DFT results

Si at the Σ9 symmetric tilt boundary with GB plane (114) and tilt axis [1-10] in bcc Mo, solute swapped for a Mo atom 1.9 Å from the plane of the boundary, one per 0.84 nm² of boundary area; r2SCAN (remark: this method missed its lab check); solute segregation energy, referenced to a substitutional site in bulk Mo (negative values favour segregation) -0.17 eV